Calculations on zinc at the aluminum position (site 2 of 2) in trigonal AlGaInAs$_3$ (P3m1, No. 156) (x_Zn = 25%) with WC (remark: doubtful: a missing or small moment may come from starting with too little spin, or none) yield a net μ$_{spin}$ per cell of 0.000 Bohr magnetons and a largest on-site spin moment of 0.000 Bohr magnetons.